1. KTaO3 (No. 221): r²SCAN reflectance at 589 nm 16.08 %, refractive index at 589 nm 2.339, extinction coefficient at 589 nm 0.000 [lab value: refractive index 2.24 (cubic, single crystal, at 623 nm)]
2. IrSnPb (No. 129), superlattice with a 1 + 1 repeat: AM05 reflectance at 589 nm 62.44 %, refractive index at 589 nm 2.796, extinction coefficient at 589 nm 3.920, refractive index at 193 nm 1.256, extinction coefficient at 193 nm 2.239
3. MnCoGe (No. 62): v2-sregTM reflectance at 589 nm 56.22 %, refractive index at 589 nm 3.124, extinction coefficient at 589 nm 3.396, refractive index at 193 nm 1.822, extinction coefficient at 193 nm 2.115
4. InAl2NAs2 (No. 156): PBEsol reflectance at 589 nm 30.28 %, refractive index at 589 nm 3.388, extinction coefficient at 589 nm 0.429, refractive index at 193 nm 1.546, extinction coefficient at 193 nm 2.480
5. Mg4ZnHgAs4 (No. 156), superlattice with a 1 + 1 repeat: LDA reflectance at 589 nm 45.40 %, refractive index at 589 nm 4.510, extinction coefficient at 589 nm 1.638, refractive index at 193 nm 0.869, extinction coefficient at 193 nm 2.341
6. TaNb2WGa2 (No. 99), superlattice with a 2 + 2 repeat: r²SCAN reflectance at 589 nm 52.27 %, refractive index at 589 nm 3.793, extinction coefficient at 589 nm 2.968, refractive index at 193 nm 1.975, extinction coefficient at 193 nm 2.775
7. Ag5Sn (No. 65): PBEsol reflectance at 589 nm 74.45 %, refractive index at 589 nm 1.255, extinction coefficient at 193 nm 1.482
8. Cd3Hg3S4Se2 (P1), 1 + 1 superlattice: PBEsol+D3 reflectance at 589 nm 26.45 %, refractive index at 589 nm 2.954, extinction coefficient at 589 nm 0.655, refractive index at 193 nm 2.066, extinction coefficient at 193 nm 1.457
9. Zr3Sn (No. 194): r²SCAN reflectance at 589 nm 54.25 %, refractive index at 589 nm 3.249, refractive index at 193 nm 1.502, extinction coefficient at 193 nm 2.482
10. AgBi (Pmma): rSCAN reflectance at 589 nm 69.39 %, extinction coefficient at 589 nm 4.163, refractive index at 193 nm 0.776, extinction coefficient at 193 nm 1.992
11. YbPdPtPb (No. 123), superlattice with a 1 + 1 repeat: TASK reflectance at 589 nm 63.90 %, refractive index at 589 nm 2.399, extinction coefficient at 589 nm 3.877, refractive index at 193 nm 1.227, extinction coefficient at 193 nm 1.672
12. rutile TiO2 (P42/mnm): PBEsol (remark: doubtful: two programs disagree under PBEsol) reflectance at 589 nm 26.46 %, refractive index at 589 nm 3.119, extinction coefficient at 193 nm 1.017 [lab value: refractive index 2.9 (rutile, larger of the two principal indices)]
13. HfTaMn2 (No. 123): OFR2 reflectance at 589 nm 56.79 %, refractive index at 589 nm 4.796, extinction coefficient at 589 nm 3.287, refractive index at 193 nm 1.296, extinction coefficient at 193 nm 2.956
14. TaVPd (P21/m), 2 + 2 superlattice: PBEsol reflectance at 589 nm 60.93 %, refractive index at 589 nm 3.552, extinction coefficient at 589 nm 3.955, refractive index at 193 nm 1.240, extinction coefficient at 193 nm 2.495
15. ordered Zr0.5Hf0.5O2 (No. 88): HSE06+BSE (remark: doubtful: a label or description may not fit the structure that was computed) reflectance at 589 nm 15.06 %, refractive index at 589 nm 2.268
16. BaSrZn2Si2 (No. 99): MN15-L reflectance at 589 nm 52.61 %, refractive index at 589 nm 4.304, extinction coefficient at 589 nm 2.863, refractive index at 193 nm 0.850, extinction coefficient at 193 nm 1.833